We ran PBEsol on HSE06 bands+SOC on ordered AlP<sub>0.5</sub>Sb<sub>0.5</sub> (space group #115) (ε_[100] = +2%, uniaxial) and found that its electron mobility at 300 K (along the stress) is 1039 cm²/(V s).